Computed values

EAM (force field) run on tetragonal AuPdZr2 [#123] finished: bulk modulus = 140 GPa
PBEsol run on WMoSi4C6 [P3m1] finished: bulk modulus = 228 GPa
PBEsol run on Sn2AsI [R-3m] finished: bulk modulus = 41 GPa
PET-OMat-S (machine-learned potential) run on tetragonal ordered MgS0.25Se0.5Te0.25 [#115] finished: bulk modulus = 43 GPa